MnMgP₂O₇ [C2, No. 5] / r²SCAN+U / elastic constant C46: 0.5 GPa
GaMg₃Sc₄ [P4/mmm, No. 123] / r²SCAN / G: 32.2 GPa / elastic modulus (E): 81.3 GPa / Poisson's ratio: 0.26 / mass per unit volume: 3.04 g/cm3 / bulk modulus of elasticity: 57.1 GPa / universal anisotropy index A^U: 4.6
K2CoNpO6 [I4/mmm] / r²SCAN+U / ΔE_hull: 117 meV per atom / mass per unit volume: 5.34 g/cm3
SnFe₄Ta [F4̄3m, No. 216] / r²SCAN / Fermi-level density of states: 0.24 per eV per atom
anti-Th3P4-type Yb₄As₃ / r²SCAN / position of the reflectivity dip: 580 nm / dip reflectivity R_dip: 24 %
BiPdSb [F4̄3m, No. 216] / r²SCAN+rVV10 / G: 21.3 GPa / elastic modulus (E): 59.3 GPa / Poisson's ratio: 0.39 / mass per unit volume: 9.79 g/cm3 / bulk modulus of elasticity: 92.5 GPa / universal anisotropy index A^U: 1.1
MgCs₂Br₃Cl [Immm, No. 71] / r²SCAN+rVV10 / number of 5p electrons per cesium atom in filled states: 6.0 / normalized first moment of the occupied Cs 5p projected density of states about the VBM: -6.24 eV / number of 4p electrons per bromine atom in filled states: 5.8 / normalized first moment of the occupied Br 4p projected density of states about the VBM: -0.82 eV / number of 3p electrons per chlorine atom in filled states: 5.8 / normalized first moment of the occupied Cl 3p projected density of states about the VBM: -1.61 eV
Ca2CuSn [P4/mmm] / r²SCAN / (ρλ)_max (worst transport axis): 44.9 ×10⁻¹⁶ Ω m²
NaLiTl2F8 [P2/m] / r²SCAN / minimum lithium–fluorine bond distance d_min: 1.91 Å / minimum thallium–fluorine bond distance d_min: 2.20 Å / minimum sodium–fluorine bond distance d_min: 2.34 Å
In2AsSe [R-3m] / r²SCAN / average interband ε₂ between 800 and 2500 nm: 6.4
PtNi₂Hf₅ [Ibam, No. 72] / r²SCAN / orbital-resolved DOS at EF for Hf 5d (eV⁻¹ per Hf atom): 1.05 / orbital-resolved DOS at EF for Ni 3d (eV⁻¹ per Ni atom): 0.53 / orbital-resolved DOS at EF for Pt 5d (eV⁻¹ per Pt atom): 0.24
UBi₃Rb₃Se₈ [R3̄m, No. 166] / r²SCAN+rVV10 / conduction-band effective mass parallel to the ab plane: 7.4 m_0 / electron mass parallel to the c-axis: 19 m_0